First-principles data

* K2NiF4-type Ca2SiO4 (110) (space group I4/mmm), half a plane of O termination above Ca2SiO2, from the bulk band edges: HSE06 hybrid DFT ionization potential 7.03 eV
* CaAg2(CO3)2 (space group R-3), (01-15) surface, ending in O over O and O, from the bulk band edges: r2SCAN meta-GGA ionization potential 5.61 eV
* MnGeB2O6 (01-12) (space group R-3), B termination above O, from the bulk band edges: HSE06 hybrid DFT ionization potential 7.84 eV
* NbLa3O7 (011) (space group C222_1), O termination above O and O, from the bulk band edges: r2SCAN meta-GGA ionization potential 6.00 eV
* V2P4S13 (001) (space group P-1), S termination above S, from the bulk band edges: HSE06 hybrid DFT ionization potential 7.55 eV
* Ba4TeSe2S (110) (space group Imma), Ba4TeSe2S termination above Ba4TeSe2S, from the bulk band edges: HSE06 hybrid DFT ionization potential 4.81 eV
* GaYO3 (110) (space group C2/c), O termination above Y, from the bulk band edges: r2SCAN meta-GGA ionization potential 6.65 eV
* Zn2CdSe3 (33-1) (space group Cc), Zn2CdSe3 termination above Zn2CdSe3, from the bulk band edges: HSE06 hybrid DFT ionization potential 6.23 eV